First-principles data

r2SCAN-L run on CrFe3Hf4 (P4/mmm, no. 123) (remark: doubtful: it includes the strain energy of another functional's geometry) finished: formation energy = -0.2 eV atom⁻¹
rVV10 run on CClP (I4mm, no. 107) finished: formation energy = 0.6 eV atom⁻¹